First-principles data

* Ru(0001) surface with a 1/4 ML p(2×2) oxygen adlayer in hcp hollow sites, surface Ru atom (bonded to O and 9 Ru, and to I of the adsorbate; 1.1 Å below the adsorbate-free surface's top heavy atom; one of 4 alike) beside reacted SiI4 (split into ISi (on O and Ru) and 3 × I (on Ru)), coverage 0.99 per nm²: RPBE ΔSCF on r²SCAN+rVV10 geometries (remark: its lab check passed, but had no case like this; other products may be lower) Ru 3d5/2 binding energy (referenced to the Fermi level, calibrated to one measured line) 280.02 eV, Ru 3d5/2 BE shift from the substrate signal 0.03 eV